Computed values

When a C atom (in a molecule with no bond to the surface; bonded to 3 H and C) of intact adsorbed SiMe3(OEt) on Ru(0001)-(2×2) with 0.25 ML of O in hcp sites (coverage 0.99 per nm²) is calculated with r²SCAN ΔSCF on r²SCAN+rVV10 geometries (remark: its lab check passed, but had no case like this), the C 1s core-level binding energy (CLBE, Fermi-level reference, aligned to one measured peak) is 284.40 eV.
When a C atom (bonded to H, 2 C and Ru; one of 10 alike) of intact adsorbed RuCp2 on bare a-Al₂O₃ (coverage 0.90 per nm²) is calculated with HSE06 ΔSCF on r²SCAN+rVV10 geometries (remark: its lab check passed, but had no case like this; one small patch, and a learned potential made the glass; a bond of the surface opens), the C 1s core ionization energy (relative to the vacuum level of the surface with no adsorbate, calibrated using one experimental peak) is 291.98 eV.
We ran HSE06 ΔSCF on r²SCAN+rVV10 geometries on a C atom (in CHCoO2; bonded to H, 2 O and Co) of the adsorbed product of the step O-Co(C5H5)* + HCOOH → O-Co(O2CH)* + CpH (earlier: CoCp2 binds at O-H and loses Cp as CpH) on α-cristobalite SiO2(101) with 4.9 single silanols per nm² (coverage 0.61 per nm²) (remark: its lab check passed, but had no case like this; the product may have lower forms; less sure, as electrons probably drifted into a level that the hole pulls down) and found that its C 1s core ionization energy (relative to the vacuum level of the surface with no adsorbate, calibrated using one experimental peak) is 294.90 eV.
We ran r²SCAN ΔSCF on r²SCAN+rVV10 geometries on a C atom (bonded to 3 H and B; one of 2 alike) of intact adsorbed BMe3 on hydroxylated monoclinic HfO2(-111), with 2.3 terminal OH and 2.3 bridging OH per nm² (coverage 0.76 per nm²) (remark: its lab check passed, but had no case like this) and found that its C 1s core ionization energy (relative to the vacuum level of the surface with no adsorbate, calibrated using one experimental peak) is 287.92 eV.
When a C atom (in a molecule with no bond to the surface; bonded to 3 H and N; one of 8 alike) of intact adsorbed Ti(NMe2)4 on NH₂/NH-terminated β-Si₃N₄(0001) with 6.0 NH₂ nm⁻² and 6.0 NH nm⁻² (coverage 0.67 per nm²) is calculated with r²SCAN ΔSCF on r²SCAN+rVV10 geometries (remark: its lab check passed, but had no case like this), the C 1s core ionization energy (relative to the vacuum level of the surface with no adsorbate, calibrated using one experimental peak) is 289.91 eV.
We ran PBEsol ΔSCF on r²SCAN+rVV10 geometries on a C atom (bonded to 2 C and Co, and to Ge of the surface) of intact adsorbed dicobalt hexacarbonyl tert-butylacetylene on adsorbate-free Ge(100) with buckled Ge-Ge dimers in a p(2×2) arrangement (coverage 0.78 per nm²) (remark: its lab check passed, but had no case like this; partly dissociated, with a bond stretched by over 18%) and found that its C 1s core ionization energy (relative to the vacuum level of the surface with no adsorbate, calibrated using one experimental peak) is 288.81 eV.
We ran RPBE ΔSCF on r²SCAN+rVV10 geometries on a C atom (bonded to H, O and 2 C; one of 4 alike) of intact adsorbed Ti(OiPr)4 on clean Ir(111) surface (coverage 0.63 per nm²) (remark: its lab check passed, but had no case like this) and found that its C 1s core-level binding energy (CLBE, Fermi-level reference, aligned to one measured peak) is 285.80 eV.
We ran HSE06 ΔSCF on r²SCAN+rVV10 geometries on a C atom (in C5H9N2, which has no bond to the surface; bonded to H, C and N; one of 2 alike) of reacted 1,3-dimethylimidazol-2-ylidene (turned into C5H9N2 (with H from the slab, with no bond to the surface)) on hydroxylated anatase TiO₂(001) slab with 4.7 terminally bound OH per nm² of surface (coverage 0.78 per nm²) (remark: the real surface's full reconstruction is left out; other products may be lower) and found that its C 1s core ionization energy (relative to the vacuum level of the surface with no adsorbate, calibrated using one experimental peak) is 292.53 eV.
We ran PBEsol ΔSCF on r²SCAN+rVV10 geometries on a C atom (in C8H20N2OTa; bonded to N and 3 C) of the adsorbed product of the step O-Ta(NtBu)(NEt2)2* + H2O → O-Ta(NtBu)(NEt2)(OH)* + HNEt2 (earlier: Ta(NtBu)(NEt2)3 binds at O-H and loses NEt2 as HNEt2) on hydroxylated hexagonal La₂O₃(0001) (10.0 OH/nm²) (coverage 0.83 per nm²) (remark: its lab check passed, but had no case like this; one of several forms of this termination; the surface is metastable, as it has a lower form; the product may have lower forms; a little less sure, as it converged slowly) and found that its C 1s core ionization energy (relative to the vacuum level of the surface with no adsorbate, calibrated using one experimental peak) is 289.57 eV.
When a surface C atom (bonded to 3 Si, and to Si of the adsorbate; level with the adsorbate-free surface's top heavy atom) beside reacted SiH4 (split into SiH3 (on C) and H (on Si)) on bare 4H-SiC(11-20) (coverage 0.93 per nm²) is calculated with r²SCAN ΔSCF on r²SCAN+rVV10 geometries (remark: its lab check passed, but had no case like this; other products may be lower), the C 1s core ionization energy (relative to the vacuum level of the surface with no adsorbate, calibrated using one experimental peak) is 288.66 eV, the C 1s BE shift from the substrate signal is 0.85 eV, the ΔBE_initial(C 1s) vs. substrate peak is 0.71 eV and the screening component of the substrate-referenced carbon 1s binding-energy shift is 0.14 eV.
When a C atom (in C2H5; bonded to 2 H and C, and to 3 Co of the surface; one of 2 alike) of the adsorbed product of the step ZnEt* → Zn* + Et* (earlier: ZnEt2 dissociates at its bond to Et) on bare Co(0001) (coverage 1.19 per nm²) is calculated with r²SCAN ΔSCF on r²SCAN+rVV10 geometries (remark: its lab check passed, but had no case like this; the product may have lower forms), the C 1s core-level binding energy (CLBE, Fermi-level reference, aligned to one measured peak) is 284.02 eV.
When a C atom (in C6H16N2Zr; bonded to 3 H and N; one of 2 alike) of the adsorbed product of the step O-H* + O-Zr(NEtMe)3* → (O)2Zr(NEtMe)2* + HNEtMe (earlier: Zr(NEtMe)4 binds at O-H and loses NEtMe as HNEtMe) on amorphous InGaZnO₄ with a surface OH density of 6.9 nm⁻² (coverage 0.86 per nm²) is calculated with r²SCAN ΔSCF on r²SCAN+rVV10 geometries (remark: its lab check passed, but had no case like this; one small patch, and a learned potential made the glass; the surface is metastable, as it has a lower form; the product may have lower forms), the C 1s core ionization energy (relative to the vacuum level of the surface with no adsorbate, calibrated using one experimental peak) is 290.18 eV.
We ran HSE06 ΔSCF on r²SCAN+rVV10 geometries on a C atom (in C9H24HfN3; bonded to 3 H and N; 2.5 Å above the adsorbate-free surface's top heavy atom) of the adsorbed product of the step O-H* + Hf(NEtMe)4 → O-Hf(NEtMe)3* + HNEtMe on hydroxylated wurtzite ZnO(10-10) bearing terminal OH, bridging OH and H₂O at 3.0, 3.0 and 3.0 per nm² respectively (coverage 0.75 per nm²) (remark: its lab check passed, but had no case like this; the product may have lower forms) and found that its C 1s core ionization energy (relative to the vacuum level of the surface with no adsorbate, calibrated using one experimental peak) is 290.26 eV.
When a C atom (bonded to 3 H and N; one of 4 alike) of intact adsorbed Zr(NEtMe)4 on pristine NiSi(010) in the Pnma setting with b as the smallest lattice parameter (coverage 0.44 per nm²) is calculated with RPBE ΔSCF on r²SCAN+rVV10 geometries (remark: its lab check passed, but had no case like this; the thin slab distorts; the surface is metastable, as it has a lower form; partly dissociated, with a bond stretched by over 18%), the C 1s core-level binding energy (CLBE, Fermi-level reference, aligned to one measured peak) is 285.28 eV.
We ran PBEsol ΔSCF on r²SCAN+rVV10 geometries on a C atom (in C4CrO4; bonded to O and Cr, and to Rh of the surface; C-O 1.21 Å, C-Cr 1.90 Å, C-surface Rh 2.10 Å) of reacted Cr(CO)6 (split into C4CrO4 (on Rh) and 2 × CO (on Rh)) on bare Rh(111) (coverage 1.01 per nm²) (remark: its lab check passed, but had no case like this; other products may be lower) and found that its C 1s core-level binding energy (CLBE, Fermi-level reference, aligned to one measured peak) is 285.35 eV.
We ran RPBE ΔSCF on r²SCAN+rVV10 geometries on a C atom (in CH2O; bonded to 2 H and O, and to Al of the surface) of the adsorbed product of the step OMe* → H2C=O* + H* (earlier: OMe is adsorbed alone) on bare Al(111) (coverage 0.91 per nm²) (remark: its lab check passed, but had no case like this; the product may have lower forms) and found that its C 1s core-level binding energy (CLBE, Fermi-level reference, aligned to one measured peak) is 284.85 eV.
When a C atom (in CH3; bonded to 3 H, and to Si of the surface) of reacted AlMe2Cl (split into CH3AlCl2 (with Cl from the slab, on Cl) and CH3 (on Si)) on Si0.5Ge0.5(100)-(2×1), with one Cl on each dimer atom (coverage 0.82 per nm²) is calculated with r²SCAN ΔSCF on r²SCAN+rVV10 geometries (remark: its lab check passed, but had no case like this; one random arrangement of the alloy; other products may be lower), the C 1s core ionization energy (relative to the vacuum level of the surface with no adsorbate, calibrated using one experimental peak) is 288.99 eV.
We ran r²SCAN ΔSCF on r²SCAN+rVV10 geometries on a C atom (bonded to 2 H and 2 C; one of 2 alike) of intact adsorbed Ru(EtCp)2 on clean Cu(100) surface (coverage 0.99 per nm²) (remark: its lab check passed, but had no case like this; partly dissociated, with a bond stretched by over 18%) and found that its C 1s core-level binding energy (CLBE, Fermi-level reference, aligned to one measured peak) is 285.16 eV.
When a C atom (in C2H6Ga; bonded to 3 H and Ga; one of 2 alike) of the adsorbed product of the step N-H* + GaMe3 → N-GaMe2* + CH4 on GaN(10-10) fully covered with Ga-NH₂ and N-H groups (one NH₂ per top Ga, one H per top N) (coverage 1.01 per nm²) is calculated with HSE06 ΔSCF on r²SCAN+rVV10 geometries (remark: its lab check passed, but had no case like this; the product may have lower forms), the C 1s core ionization energy (relative to the vacuum level of the surface with no adsorbate, calibrated using one experimental peak) is 288.01 eV.
When a C atom (in C6H18N3Si; bonded to 3 H and N; C-N 1.48 Å; one of 5 alike) of reacted SiH(NMe2)3 (split into C6H18N3Si (on Pt) and H (on Pt)) on clean Pt(111) surface (coverage 0.94 per nm²) is calculated with r²SCAN ΔSCF on r²SCAN+rVV10 geometries (remark: its lab check passed, but had no case like this; other products may be lower), the C 1s core-level binding energy (CLBE, Fermi-level reference, aligned to one measured peak) is 285.38 eV.
When a C atom (in C2H2F3O2; bonded to 3 F and C) of reacted CF3COOH (turned into C2H2F3O2 (with H from the slab, on Si)) on (111) face of silicon whose topmost atoms each carry a single hydrogen atom (coverage 0.87 per nm²) is calculated with PBEsol ΔSCF on r²SCAN+rVV10 geometries (remark: other products may be lower), the C 1s core ionization energy (relative to the vacuum level of the surface with no adsorbate, calibrated using one experimental peak) is 296.83 eV.
When a C atom (bonded to O and 2 C, and to O of the surface) of intact adsorbed hexafluoroacetylacetone (enol) on bare MgO(100) (coverage 0.71 per nm²) is calculated with r²SCAN ΔSCF on r²SCAN+rVV10 geometries (remark: its lab check passed, but had no case like this; at best metastable, as a reacted form is lower; a bond of the surface opens), the C 1s core ionization energy (relative to the vacuum level of the surface with no adsorbate, calibrated using one experimental peak) is 293.10 eV.
When a C atom (in C13H17HfO; bonded to 3 H and O) of reacted Hf(MeCp)2Me(OMe) (split into C13H17HfO (on Mo and O) and CH3 (on Mo)) on Mo(110) slab with a p(2×1) array of O adatoms in threefold-coordinated hollows (½ monolayer) (coverage 0.55 per nm²) is calculated with PBEsol ΔSCF on r²SCAN+rVV10 geometries (remark: its lab check passed, but had no case like this; other products may be lower), the C 1s core-level binding energy (CLBE, Fermi-level reference, aligned to one measured peak) is 286.02 eV.